## tetragonal ZrSiO4 (I41/amd), under 10 GPa
DFT-PBEsol results
bulk elastic modulus: 269 GPa
experiment: ZrSiO4 (zircon, I41/amd): bulk modulus 227 GPa (single crystal, 298 K, assumed K' of 6.5; data considered anomalous, high-pressure X-ray diffraction)